Computed values

LaPd6P4 (P-6m2, #187)
functional: r2SCAN meta-GGA
wavelength (dip in reflectance): 480 nm
reflectance (dip in reflectance): 36 %